Ga4As2S3 (space group Cmc21), (110) surface / r2SCAN+rVV10 / surface energy: 0.59 J/m²
HfTa2C3 (space group P-3m1, No. 164) / r2SCAN meta-GGA / ρ_calc: 13.85 g/cc / energy relative to competing phases: -2 meV/atom / atomisation energy per atom: 8.37 eV per atom / electronic DOS g(EF): 0.24 per eV per atom
titanium dioxide (space group Pbcn, No. 60) / r2SCAN meta-GGA / hole effective mass in the heaviest direction: 12.7 m_0 / splitting between the top two valence bands at the VBM: 0.07 eV / closest approach in energy of the top valence band to the next lower band around the VBM: 0.00 eV / splitting between the spin-up and spin-down valence band maxima: 0.00 eV; vs experimental value: TiO2 (anatase, I41/amd): hole mass = 0.8 m_e (298 K)
K2ZrTe3 (space group C2/m, No. 12) / r2SCAN+rVV10 / enthalpy of formation: -1.22 eV per atom